r2SCAN+rVV10 predicts that a gain peak (mostly the antisymmetric N-H stretch of NH2 bonded to two Mo) in the infrared difference spectrum (after less before, reacting groups only, field normal to the surface, 20 cm-1 line width) of the step N2H4 → NH2* + NH2* (N2H4 dissociates at its N-N bond) on Mo(110) with no preadsorbed species (cell covering 1.1 square nanometres) (remark: not checked against measurements; the product may have lower forms) has an IR intensity gain per cell, expressed as a single line of equal peak height of 1.0 km/mol.